Calculated properties

Crystal & Space group & System & Functional & Remark & Result \\
\hline
Cs2SiP2 & Ibam & holes & HSE06 + spin-orbit coupling & - & Seebeck coefficient S at T = 300 K and doping concentration 1e+18 cm⁻³ 491 uV/K; Seebeck coefficient S at T = 300 K and doping concentration 1e+19 cm⁻³ 296 uV/K; Seebeck coefficient S at T = 300 K and doping concentration 1e+20 cm⁻³ 126 uV/K; Seebeck coefficient S at T = 300 K and doping concentration 1e+21 cm⁻³ 45 uV/K \\
YIr4B4 & P42/n & holes & HSE06 + spin-orbit coupling & - & Seebeck coefficient S at T = 300 K and doping concentration 1e+18 cm⁻³ 10 uV/K; Seebeck coefficient S at T = 300 K and doping concentration 1e+19 cm⁻³ 10 uV/K; Seebeck coefficient S at T = 300 K and doping concentration 1e+20 cm⁻³ 9 uV/K; Seebeck coefficient S at T = 300 K and doping concentration 1e+21 cm⁻³ 0 uV/K \\
AgTiO(AsO4) & C2/c & free carriers (electrons) & HSE06 + spin-orbit coupling & - & Seebeck coefficient S at T = 300 K and doping concentration 1e+18 cm⁻³ -537 uV/K; Seebeck coefficient S at T = 300 K and doping concentration 1e+19 cm⁻³ -342 uV/K; Seebeck coefficient S at T = 300 K and doping concentration 1e+20 cm⁻³ -173 uV/K; Seebeck coefficient S at T = 300 K and doping concentration 1e+21 cm⁻³ -79 uV/K \\
Ca(N3)2 (calcium azide) & Fddd & valence-band holes & r2SCAN + spin-orbit coupling & - & Seebeck coefficient S at T = 300 K and doping concentration 1e+18 cm⁻³ 819 uV/K; Seebeck coefficient S at T = 300 K and doping concentration 1e+19 cm⁻³ 620 uV/K; Seebeck coefficient S at T = 300 K and doping concentration 1e+20 cm⁻³ 422 uV/K; Seebeck coefficient S at T = 300 K and doping concentration 1e+21 cm⁻³ 220 uV/K \\
BaMoO4 (barium molybdate) & I41/amd & free carriers (electrons) & r2SCAN + spin-orbit coupling & - & Seebeck coefficient S at T = 300 K and doping concentration 1e+18 cm⁻³ -509 uV/K; Seebeck coefficient S at T = 300 K and doping concentration 1e+19 cm⁻³ -313 uV/K; Seebeck coefficient S at T = 300 K and doping concentration 1e+20 cm⁻³ -136 uV/K; Seebeck coefficient S at T = 300 K and doping concentration 1e+21 cm⁻³ -35 uV/K \\
AuS & C2/m & electrons & r2SCAN + spin-orbit coupling & The undoped crystal's own electrons and holes change the coefficient by 10 μV/K or more up to 10¹⁸ per cm³ at 600 K and up to 10¹⁹ at 900 K, and the second set's often at heavier doping and lower temperature too. Those values hang on the gap, and on giving electrons and holes the same relaxation time. r2SCAN usually makes a gap too narrow. HSE06 gives these bands a gap of 1.00 eV & Seebeck coefficient S at T = 300 K and doping concentration 1e+18 cm⁻³ -498 uV/K; Seebeck coefficient S at T = 300 K and doping concentration 1e+19 cm⁻³ -302 uV/K; Seebeck coefficient S at T = 300 K and doping concentration 1e+20 cm⁻³ -121 uV/K; Seebeck coefficient S at T = 300 K and doping concentration 1e+21 cm⁻³ -28 uV/K \\
Ca2HfTiO6 & P21/c & electrons & HSE06 + spin-orbit coupling & - & Seebeck coefficient S at T = 300 K and doping concentration 1e+18 cm⁻³ -549 uV/K; Seebeck coefficient S at T = 300 K and doping concentration 1e+19 cm⁻³ -357 uV/K; Seebeck coefficient S at T = 300 K and doping concentration 1e+20 cm⁻³ -204 uV/K; Seebeck coefficient S at T = 300 K and doping concentration 1e+21 cm⁻³ -108 uV/K \\
pyrochlore scandium disilicate & - & valence-band holes & HSE06 + spin-orbit coupling & - & Seebeck coefficient S at T = 300 K and doping concentration 1e+18 cm⁻³ 760 uV/K; Seebeck coefficient S at T = 300 K and doping concentration 1e+19 cm⁻³ 562 uV/K; Seebeck coefficient S at T = 300 K and doping concentration 1e+20 cm⁻³ 364 uV/K; Seebeck coefficient S at T = 300 K and doping concentration 1e+21 cm⁻³ 173 uV/K \\
GaTaF6 & Fm-3m & free carriers (electrons) & r2SCAN + spin-orbit coupling & The electrons are so heavy that they may hop rather than move in bands, which the calculation assumes & Seebeck coefficient S at T = 300 K and doping concentration 1e+18 cm⁻³ -781 uV/K; Seebeck coefficient S at T = 300 K and doping concentration 1e+19 cm⁻³ -583 uV/K; Seebeck coefficient S at T = 300 K and doping concentration 1e+20 cm⁻³ -384 uV/K; Seebeck coefficient S at T = 300 K and doping concentration 1e+21 cm⁻³ -187 uV/K \\
SnBrCl & Pnma & valence-band holes & HSE06 + spin-orbit coupling & - & Seebeck coefficient S at T = 300 K and doping concentration 1e+18 cm⁻³ 664 uV/K; Seebeck coefficient S at T = 300 K and doping concentration 1e+19 cm⁻³ 466 uV/K; Seebeck coefficient S at T = 300 K and doping concentration 1e+20 cm⁻³ 272 uV/K; Seebeck coefficient S at T = 300 K and doping concentration 1e+21 cm⁻³ 103 uV/K \\
Ca4MgF10 & I4/m & free carriers (electrons) & HSE06 + spin-orbit coupling & - & Seebeck coefficient S at T = 300 K and doping concentration 1e+18 cm⁻³ -419 uV/K; Seebeck coefficient S at T = 300 K and doping concentration 1e+19 cm⁻³ -227 uV/K; Seebeck coefficient S at T = 300 K and doping concentration 1e+20 cm⁻³ -76 uV/K \\
alpha-barium hexafluorozirconate & - & free carriers (electrons) & HSE06 + spin-orbit coupling & The electrons are so heavy that they may hop rather than move in bands, which the calculation assumes & Seebeck coefficient S at T = 300 K and doping concentration 1e+18 cm⁻³ -696 uV/K; Seebeck coefficient S at T = 300 K and doping concentration 1e+19 cm⁻³ -497 uV/K; Seebeck coefficient S at T = 300 K and doping concentration 1e+20 cm⁻³ -301 uV/K; Seebeck coefficient S at T = 300 K and doping concentration 1e+21 cm⁻³ -121 uV/K \\
LaSe2 (lanthanum diselenide) & P21/c & free carriers (electrons) & r2SCAN + spin-orbit coupling & The undoped crystal's own electrons and holes change the coefficient by 10 μV/K or more up to 10¹⁸ per cm³ at 600 K and up to 10¹⁹ at 900 K, and the second set's often at heavier doping and lower temperature too. Those values, of which some even have their sign reversed, hang on the gap, and on giving electrons and holes the same relaxation time. r2SCAN usually makes a gap too narrow. HSE06 gives these bands a gap of 0.66 eV & Seebeck coefficient S at T = 300 K and doping concentration 1e+18 cm⁻³ -384 uV/K; Seebeck coefficient S at T = 300 K and doping concentration 1e+19 cm⁻³ -197 uV/K; Seebeck coefficient S at T = 300 K and doping concentration 1e+20 cm⁻³ -62 uV/K \\
AlWO4 & C2/m & free carriers (electrons) & HSE06 + spin-orbit coupling & - & Seebeck coefficient S at T = 300 K and doping concentration 1e+18 cm⁻³ -731 uV/K; Seebeck coefficient S at T = 300 K and doping concentration 1e+19 cm⁻³ -532 uV/K; Seebeck coefficient S at T = 300 K and doping concentration 1e+20 cm⁻³ -334 uV/K; Seebeck coefficient S at T = 300 K and doping concentration 1e+21 cm⁻³ -137 uV/K \\
Hf2TlC & P63/mmc & valence-band holes & r2SCAN + spin-orbit coupling & The undoped crystal's own electrons and holes change the coefficient by 10 μV/K or more up to 10²¹ per cm³ at 300 K, up to 10²¹ at 600 K and up to 10²¹ at 900 K, and the second set's often at heavier doping and lower temperature too. Those values hang on the overlap, and on giving electrons and holes the same relaxation time. r2SCAN can close a real gap. HSE06 gives these bands no gap & Seebeck coefficient S at T = 300 K and doping concentration 1e+18 cm⁻³ 7 uV/K; Seebeck coefficient S at T = 300 K and doping concentration 1e+19 cm⁻³ 7 uV/K; Seebeck coefficient S at T = 300 K and doping concentration 1e+20 cm⁻³ 7 uV/K; Seebeck coefficient S at T = 300 K and doping concentration 1e+21 cm⁻³ 7 uV/K \\
LiYSiO4 & P21/c & valence-band holes & HSE06 + spin-orbit coupling & - & Seebeck coefficient S at T = 300 K and doping concentration 1e+18 cm⁻³ 618 uV/K; Seebeck coefficient S at T = 300 K and doping concentration 1e+19 cm⁻³ 421 uV/K; Seebeck coefficient S at T = 300 K and doping concentration 1e+20 cm⁻³ 229 uV/K; Seebeck coefficient S at T = 300 K and doping concentration 1e+21 cm⁻³ 80 uV/K \\
K2C2O4·H2O & C2/c & valence-band holes & HSE06 + spin-orbit coupling & The holes are so heavy that they may hop rather than move in bands, which the calculation assumes & Seebeck coefficient S at T = 300 K and doping concentration 1e+18 cm⁻³ 778 uV/K; Seebeck coefficient S at T = 300 K and doping concentration 1e+19 cm⁻³ 579 uV/K; Seebeck coefficient S at T = 300 K and doping concentration 1e+20 cm⁻³ 381 uV/K; Seebeck coefficient S at T = 300 K and doping concentration 1e+21 cm⁻³ 186 uV/K \\
Ba2GeAs2 & P21/c & free carriers (electrons) & r2SCAN + spin-orbit coupling & The undoped crystal's own electrons and holes change the coefficient by 10 μV/K or more up to 10¹⁸ per cm³ at 600 K and up to 10¹⁹ at 900 K, and the second set's often at heavier doping and lower temperature too. Those values hang on the gap, and on giving electrons and holes the same relaxation time. r2SCAN usually makes a gap too narrow. HSE06 gives these bands a gap of 0.91 eV & Seebeck coefficient S at T = 300 K and doping concentration 1e+18 cm⁻³ -558 uV/K; Seebeck coefficient S at T = 300 K and doping concentration 1e+19 cm⁻³ -361 uV/K; Seebeck coefficient S at T = 300 K and doping concentration 1e+20 cm⁻³ -170 uV/K; Seebeck coefficient S at T = 300 K and doping concentration 1e+21 cm⁻³ -31 uV/K \\
RuP3 & P-1 & free carriers (electrons) & HSE06 + spin-orbit coupling & - & Seebeck coefficient S at T = 300 K and doping concentration 1e+18 cm⁻³ -530 uV/K; Seebeck coefficient S at T = 300 K and doping concentration 1e+19 cm⁻³ -334 uV/K; Seebeck coefficient S at T = 300 K and doping concentration 1e+20 cm⁻³ -159 uV/K; Seebeck coefficient S at T = 300 K and doping concentration 1e+21 cm⁻³ -58 uV/K \\
In3AlP4 & P-43m & electrons & r2SCAN + spin-orbit coupling & - & Seebeck coefficient S at T = 300 K and doping concentration 1e+18 cm⁻³ -247 uV/K; Seebeck coefficient S at T = 300 K and doping concentration 1e+19 cm⁻³ -90 uV/K; Seebeck coefficient S at T = 300 K and doping concentration 1e+20 cm⁻³ -45 uV/K \\
Pd3Ga7 & Im-3m & holes & r2SCAN + spin-orbit coupling & The undoped crystal's own electrons and holes change the coefficient by 10 μV/K or more up to 10²¹ per cm³ at 300 K, up to 10²¹ at 600 K and up to 10²¹ at 900 K, and the second set's often at heavier doping and lower temperature too. Those values hang on the overlap, and on giving electrons and holes the same relaxation time. HSE06 gives these bands no gap & Seebeck coefficient S at T = 300 K and doping concentration 1e+18 cm⁻³ 2 uV/K; Seebeck coefficient S at T = 300 K and doping concentration 1e+19 cm⁻³ 2 uV/K; Seebeck coefficient S at T = 300 K and doping concentration 1e+20 cm⁻³ 1 uV/K; Seebeck coefficient S at T = 300 K and doping concentration 1e+21 cm⁻³ 2 uV/K \\
Lu3ScO6 & R-3 & valence-band holes & r2SCAN + spin-orbit coupling & The holes are so heavy that they may hop rather than move in bands, which the calculation assumes & Seebeck coefficient S at T = 300 K and doping concentration 1e+18 cm⁻³ 744 uV/K; Seebeck coefficient S at T = 300 K and doping concentration 1e+19 cm⁻³ 546 uV/K; Seebeck coefficient S at T = 300 K and doping concentration 1e+20 cm⁻³ 350 uV/K; Seebeck coefficient S at T = 300 K and doping concentration 1e+21 cm⁻³ 164 uV/K \\
skippenite (Bi2TeSe2) & - & valence-band holes & HSE06 + spin-orbit coupling & - & Seebeck coefficient S at T = 300 K and doping concentration 1e+18 cm⁻³ 473 uV/K; Seebeck coefficient S at T = 300 K and doping concentration 1e+19 cm⁻³ 318 uV/K; Seebeck coefficient S at T = 300 K and doping concentration 1e+20 cm⁻³ 147 uV/K; Seebeck coefficient S at T = 300 K and doping concentration 1e+21 cm⁻³ 49 uV/K \\
GaAl2Te3 & C2/m & holes & r2SCAN + spin-orbit coupling & - & Seebeck coefficient S at T = 300 K and doping concentration 1e+18 cm⁻³ 509 uV/K; Seebeck coefficient S at T = 300 K and doping concentration 1e+19 cm⁻³ 313 uV/K; Seebeck coefficient S at T = 300 K and doping concentration 1e+20 cm⁻³ 134 uV/K; Seebeck coefficient S at T = 300 K and doping concentration 1e+21 cm⁻³ 28 uV/K \\
AgCd2GaSe4 & Pm & free carriers (electrons) & HSE06 + spin-orbit coupling & - & Seebeck coefficient S at T = 300 K and doping concentration 1e+18 cm⁻³ -53 uV/K; Seebeck coefficient S at T = 300 K and doping concentration 1e+19 cm⁻³ -97 uV/K; Seebeck coefficient S at T = 300 K and doping concentration 1e+20 cm⁻³ -21 uV/K \\
SrMgP2O7 (strontium magnesium pyrophosphate) & P21/c & free carriers (electrons) & r2SCAN + spin-orbit coupling & - & Seebeck coefficient S at T = 300 K and doping concentration 1e+18 cm⁻³ -402 uV/K; Seebeck coefficient S at T = 300 K and doping concentration 1e+19 cm⁻³ -211 uV/K; Seebeck coefficient S at T = 300 K and doping concentration 1e+20 cm⁻³ -68 uV/K \\
KNaMoO2F4 & P4/nmm & valence-band holes & HSE06 + spin-orbit coupling & The holes are so heavy that they may hop rather than move in bands, which the calculation assumes & Seebeck coefficient S at T = 300 K and doping concentration 1e+18 cm⁻³ 766 uV/K; Seebeck coefficient S at T = 300 K and doping concentration 1e+19 cm⁻³ 568 uV/K; Seebeck coefficient S at T = 300 K and doping concentration 1e+20 cm⁻³ 370 uV/K; Seebeck coefficient S at T = 300 K and doping concentration 1e+21 cm⁻³ 176 uV/K \\
YIn(PO4)2 & I-4m2 & free carriers (electrons) & HSE06 + spin-orbit coupling & - & Seebeck coefficient S at T = 300 K and doping concentration 1e+18 cm⁻³ -412 uV/K; Seebeck coefficient S at T = 300 K and doping concentration 1e+19 cm⁻³ -221 uV/K; Seebeck coefficient S at T = 300 K and doping concentration 1e+20 cm⁻³ -74 uV/K \\
AlNb3(PO4)6 & R3 & free carriers (electrons) & r2SCAN + spin-orbit coupling & The electrons are so heavy that they may hop rather than move in bands, which the calculation assumes & Seebeck coefficient S at T = 300 K and doping concentration 1e+18 cm⁻³ -709 uV/K; Seebeck coefficient S at T = 300 K and doping concentration 1e+19 cm⁻³ -511 uV/K; Seebeck coefficient S at T = 300 K and doping concentration 1e+20 cm⁻³ -313 uV/K; Seebeck coefficient S at T = 300 K and doping concentration 1e+21 cm⁻³ -121 uV/K \\
BiGaO2S & P4mm & free carriers (electrons) & r2SCAN + spin-orbit coupling & - & Seebeck coefficient S at T = 300 K and doping concentration 1e+18 cm⁻³ -355 uV/K; Seebeck coefficient S at T = 300 K and doping concentration 1e+19 cm⁻³ -169 uV/K; Seebeck coefficient S at T = 300 K and doping concentration 1e+20 cm⁻³ -48 uV/K \\
PtS-type platinum(II) oxide & - & valence-band holes & r2SCAN + spin-orbit coupling & The undoped crystal's own electrons and holes change the coefficient by 10 μV/K or more up to 10²⁰ per cm³ at 300 K, up to 10²¹ at 600 K and up to 10²¹ at 900 K, and the second set's often at heavier doping and lower temperature too. Those values hang on the overlap, and on giving electrons and holes the same relaxation time. r2SCAN can close a real gap & Seebeck coefficient S at T = 300 K and doping concentration 1e+18 cm⁻³ 20 uV/K; Seebeck coefficient S at T = 300 K and doping concentration 1e+19 cm⁻³ 23 uV/K; Seebeck coefficient S at T = 300 K and doping concentration 1e+20 cm⁻³ 57 uV/K; Seebeck coefficient S at T = 300 K and doping concentration 1e+21 cm⁻³ 77 uV/K \\
SbS & P-3m1 & valence-band holes & r2SCAN + spin-orbit coupling & The undoped crystal's own electrons and holes change the coefficient by 10 μV/K or more up to 10²⁰ per cm³ at 300 K, up to 10²⁰ at 600 K and up to 10²⁰ at 900 K, and the second set's often at heavier doping and lower temperature too. Those values, of which some even have their sign reversed, hang on the gap, and on giving electrons and holes the same relaxation time. r2SCAN usually makes a gap too narrow. HSE06 gives these bands a gap of 0.05 eV & Seebeck coefficient S at T = 300 K and doping concentration 1e+18 cm⁻³ -55 uV/K; Seebeck coefficient S at T = 300 K and doping concentration 1e+19 cm⁻³ -43 uV/K; Seebeck coefficient S at T = 300 K and doping concentration 1e+20 cm⁻³ 48 uV/K; Seebeck coefficient S at T = 300 K and doping concentration 1e+21 cm⁻³ 15 uV/K \\